{"formula": "AuCuSi₂Y₂", "sg": "P6̄m2", "case": "Ni-for-Cu substitution, site fraction 1/4", "xc": "DFT-HSE06", "energy of substitution [eV]": -0.45}
{"formula": "B2 AlIr", "case": "Pb-for-Ir substitution, site fraction 1/16", "xc": "MS0", "remark": "doubtful: it includes the strain energy of another functional's geometry", "energy of substitution [eV]": 5.87}
{"formula": "Cu₂GeTe₄Zn", "sg": "I4̄2m", "case": "Ir-for-Zn substitution, site fraction 1/5", "xc": "DFT-HSE06", "remark": "doubtful: it includes the strain energy of another functional's geometry", "energy of substitution [eV]": 2.67}
{"formula": "AlCo₂Ge", "sg": "P4/mmm", "case": "Si-for-Ge substitution, site fraction 1/8", "xc": "DFT-PBEsol", "energy of substitution [eV]": -0.86}
{"formula": "InSiTe₃", "case": "Ga-for-In substitution in a sheet, site fraction 1/6", "xc": "DFT-r2SCAN", "energy of substitution [eV]": 0.64}
{"formula": "ScVFe4", "sg": "F-43m", "case": "Ta substituting for Sc, 1 in 4", "xc": "DFT-PBEsol", "remark": "doubtful", "energy of substitution [eV]": 0.06}
{"formula": "Hf3Ge2", "sg": "P4/mbm", "case": "Pd substituting for Ge, 1 in 12", "xc": "DFT-HSE06", "remark": "doubtful: it includes the strain energy of another functional's geometry", "energy of substitution [eV]": 1.01}
{"formula": "ordered Sc₂S₀.₅Se₂.₅", "sg": "C2/m", "case": "Br-for-Se substitution (site 1 of 3), site fraction 1/15", "xc": "PET-MAD-S 1.6 (machine-learned potential)", "energy of substitution [eV]": -0.12}